Computed values

compound; symmetry; case; method; density of states within about 0.2 eV of the Fermi level [states/eV per atom]
NbSe₂; P6₃/mmc; 2D form, 4L; PBE+D3(BJ); 0.682
CuO (101); P4₂/mmc; slab thickness = 5.1 Å; RPBE; 0.756